First-principles data

compound, system, functional, remark, result
otherwise hydrogen-terminated Ge(001) 2x1 surface, "reaction SiHCl3(g) → SiCl3* + H* (dissociative adsorption) at the two atoms of one dimer (bare Ge and bare Ge), 2.56 nm² cell", transition-state theory on HSE06-D3(BJ)//r2SCAN+rVV10 with a ωB97M-V cluster correction, r2SCAN+rVV10 missed its lab check on barriers, "lg(r/s⁻¹) per free surface site, gas → TS, 1 Torr, 300 °C -1.3; lg(r/s⁻¹) per free surface site, gas → TS, 1 Torr, 400 °C -0.9; lg(r/s⁻¹) per free surface site, gas → TS, 1 Torr, 500 °C -0.6; log10(k/s⁻¹) from the adsorbed state at 300 °C 5.4; log10(k/s⁻¹) from the adsorbed state at 400 °C 6.4; log10(k/s⁻¹) from the adsorbed state at 500 °C 7.1"
adsorbate-free Mo(110) surface, "ordered monolayer of the carboxylic acid C11H5F17O2 (R-COOH → RCOO* + ½ H2, R = 1H,1H,2H,2H-perfluorodecyl), 3.58 molecules per nm², 1 per cell", BEEF-vdW on rev-vdW-DF2 geometries, "this kind of calculation missed its lab check; such changes were mostly too negative; a carboxylate has bent over, and binds through its carbon too", change in work function after coating (Δφ) 0.93 eV